Computed values

When ZnPb3Se4 (R-3m, no. 166) is calculated with MACE-MPA-0 (machine-learned potential), the volume per atom is 27.0 Å³ per atom.

We ran DFT (PBEsol) on Bi2Na3 (C2/c, no. 15) (uniaxial strain ε = -1.2% along [100]) and found that its volume per atom is 29.7 Å³ per atom.

We ran DFT (r2SCAN) on Zn3HgS2Se2 (Cm, no. 8) (uniaxial strain ε = +1.5% along [100]) and found that its volume per atom is 22.8 Å³ per atom.

We ran DFT (PBE) on NbTaNa2O6 (R3, no. 146) (uniaxial strain ε = +1% along [0001]) and found that its volume per atom is 12.3 Å³ per atom.